V2Sn3Se10 in C2/m, sheet, 1 layer | r2SCAN+D3(BJ) | mean distance to the nearest neighbour 2.580 Å | height between the outermost atoms 3.359 Å | lattice constant a 3.654 Å | lattice constant b 32.68 Å
Tl4NiPtBr8 in I4/mmm | r2SCAN | energy of formation -0.8 eV per atom
UReB4 in Cmmm, (0 1 0) surface plane, 13.9 Å thick layer | rVV10+SOC | work function 3.5 eV
Pt8Te in I4/mmm | HSE06 | density of states within about 0.2 eV of the Fermi level 0.714 states/eV per atom
HfAuAg in P4/nmm, (100) surface, 6.9 Å film | HSE06 (remark: doubtful: it includes the strain energy of another functional's geometry) | surface energy 1.6 J/m²
HfSeTe in P-3m1, nanosheet, 2-layer-thick film | rev-vdW-DF2 | cleavage energy 0.3 J/m²
ordered Mg0.25Zn0.75S in Cm, (0 1 0) surface plane, 5.8 Å thick layer | SG4 | electron affinity 3.2 eV
Cu2ZnGeTe4 in I-4, Zr substituting for Cu (site 2 of 2), 1 in 8 | r2SCAN | substitution energy 0.0 eV